| crystal | space group | method | result |
|---|---|---|---|
| AgCd₂AlS₄ | I-42m, no. 121 | PET-OMat-S+D3(BJ) (machine-learned potential) | shear modulus (Hill average) 17.06 GPa; Young's modulus (Hill average) 47.00 GPa; elastic constant C11 79.08 GPa; elastic constant C12 59.04 GPa; elastic constant C13 56.75 GPa; elastic constant C33 73.73 GPa |
| Sc₂WB₆ | P6/mmm, no. 191 | PET-OMAD-S (machine-learned potential) | shear modulus (Hill average) 210.7 GPa; Young's modulus (Hill average) 480.3 GPa; elastic constant C11 556.7 GPa; elastic constant C12 31.92 GPa; elastic constant C13 125.0 GPa; elastic constant C33 342.3 GPa |
| Al5P3Se3 | Pmm2 | MACE-MPA-0 (machine-learned potential) | shear modulus (Hill average) 31.16 GPa; Young's modulus (Hill average) 79.25 GPa; highest zone-centre vibration of the computed cell 433.0 cm⁻¹; Poisson's ratio (Hill average) 0.272; longitudinal speed of sound in a polycrystal 5.686 km/s; transverse speed of sound in a polycrystal 3.185 km/s |
| B₆N₂P₂SbAs | P1, no. 1 | PET-MAD-S 1.6 (machine-learned potential) | shear modulus (Hill average) 116.8 GPa; Young's modulus (Hill average) 280.2 GPa; Poisson's ratio (Hill average) 0.200; longitudinal speed of sound in a polycrystal 8.710 km/s; transverse speed of sound in a polycrystal 5.335 km/s; elastic Debye temperature 768.9 K |